compound	space group	case	theory	density of states within about 0.2 eV of the Fermi level [states/eV per atom]
rock-salt TiC	Fm-3m	(001) surface, 10.7 Å film	PBEsol	0.156
CoAuCuIn (110) surface	F-43m, No. 216	film thickness 4.3 Å	PW91	1.127